| Crystal | Symmetry | Case | Theory | Remark | Result |
|---|---|---|---|---|---|
| alpha-Sr₂GeN₂ | - | (100) facet, Ge termination above N | DFT (r2SCAN) | - | surface energy σ 0.99 J m⁻² |
| Pb2Bi2Se2S3 | P-3m1 | - | r²SCAN+rVV10 | - | closest Bi–Se contact distance 2.85 Å; closest Pb–S contact distance 2.95 Å |
| tetragonal HfSiO₄ | #141 | missing Si atom | hybrid DFT (HSE06) | v_Si can rearrange into a lower defect | defect magnetic moment μ in the q = -1 state 1 Bohr magnetons |
| Be2PN3 | Cmc21 | - | DFT (r2SCAN) | - | heat of formation -1.17 eV atom⁻¹ |
| tetragonal CdNd₂Ge₂ | #127 | (110) facet, a half-occupied layer of Cd termination above Nd | DFT (r2SCAN) | - | perpendicular relaxation of the outermost cadmium atoms away from the slab's central plane -0.14 Å |
| α-Al2O3 | R-3c | C on Al's site next to Ti on Al's site | DFT (r2SCAN) | C_Al–Ti_Al(0) has rearranged away from the named sites | transition level ε(0/2+) measured from the VBM 3.19 eV |
| monoclinic HfO₂ | #14 | Ti substitutional on Hf adjacent to a missing Hf atom | hybrid DFT (HSE06) | the host may rearrange around Ti_Hf–v_Hf(0); the host may rearrange around Ti_Hf–v_Hf(-1); Ti_Hf–v_Hf can rearrange into a lower defect | acceptor ionization energy (−/0) 1.92 eV; transition level ε(−/0) measured down from the CBM 3.76 eV |
| GdMoO4Cl | C2/m | (001) surface, ending in Cl over Gd, 2 O, O and Mo | DFT (r2SCAN) | - | μ_loc (topmost Gd atoms) 6.85 Bohr magnetons |
| triclinic RhSrF₆ | #2 | (11̄0) facet, F termination above F and F | DFT (r2SCAN) | - | occupied surface-state energy relative to the VBM 0.31 eV; directionally averaged tensile surface stress 0.9 N/m |
| HfZrO4 | Pc | Al on Zr's site next to Sr on Hf's site, an ordered alloy | hybrid DFT (HSE06) | - | metastable transition level ε(3−/2−) measured from the VBM 1.50 eV; metastable transition level ε(3−/2−) measured down from the CBM 4.08 eV |
| monoclinic SnPtCa₂O₆ | #14 | Sb substitutional on Sn, in the growth that favours it most | r²SCAN with HSE06 band edges | - | formation energy at the VBM for charge state +1 -1.17 eV; formation energy at the VBM for charge state -1 3.64 eV |
| Ti2MnGa | P4/mmm | (100) surface, ending in half a plane of Ti over MnGa | DFT (r2SCAN) | - | directionally averaged tensile surface stress 2.2 N/m |
| SrLa2O4 | Fd-3m | Cr on La's site, in the growth that favours it most | r²SCAN with HSE06 band edges | - | defect formation energy E^f for a mid-gap Fermi level 2.24 eV |
| monoclinic In₂CaF₈ | #12 | Sn substitutional on In | hybrid DFT (HSE06) | - | transition level ε(−/+) measured from the VBM 5.43 eV; transition level ε(−/+) measured down from the CBM 1.47 eV |
| orthorhombic In₂CuBa | #63 | neutral missing Ba atom, Ba-rich | DFT (r2SCAN) | - | E_f (unrelaxed) 2.76 eV; total magnetic moment change ΔM 0.0 Bohr magnetons |
| pyrite-type MgSe₂ | - | Br substitutional on Se | r²SCAN with HSE06 band edges | - | transition level ε(0/+) measured from the VBM 0.47 eV; donor ionization energy (0/+) 2.16 eV; acceptor ionization energy (−/0) 1.38 eV; transition level ε(−/0) measured down from the CBM 1.26 eV |